RPBE run on tantalum replacing nickel at a Σ5 (310)[001] symmetrical tilt boundary in CsCl-structured NiAl, solute coverage 1.29 atoms/nm² (remark: not checked against measurements) finished: minimum E_seg with respect to an equivalent bulk NiAl site (negative if bound) = -1.83 eV